{"compound": "Ag3FeCl2F6", "space_group": "C2/m, #12", "method": "r2SCAN+U", "E_f [eV/atom]": -1.50}